Q: What does r2SCAN+rVV10 give for CsLiHg2Br6 (space group I4/mcm)?
A: The net magnetic moment is 0.00 μB per atom.

Task: estimate the DFT (PBE) result for Ba(OH)Cl·2H2O (space group P4/nmm, #129).
Answer: net magnetic moment 0.00 μB per atom

Q: What does DFT (r2SCAN) give for CuNiF4 (space group P-421m)?
A: The net magnetic moment is 0.00 μB per atom.

Task: estimate the HSEsol result for PbCl2-type ThS2.
Answer: net magnetic moment 0.00 μB per atom

Task: estimate the DFT (PBE) result for KLi2Bi (space group Fm-3m, #225).
Answer: net magnetic moment 0.00 μB per atom

Q: What does DFT (r2SCAN) give for Sr2Ni3Si3P6 (space group R32, #155)?
A: The net magnetic moment is 0.00 μB per atom.

Task: estimate the DFT (r2SCAN) result for AuAlS2 (space group R-3m, #166).
Answer: net magnetic moment 0.00 μB per atom

Task: estimate the hybrid DFT (HSE06) result for Na2MnH2O (space group Cc, #9).
Answer: net magnetic moment 0.00 μB per atom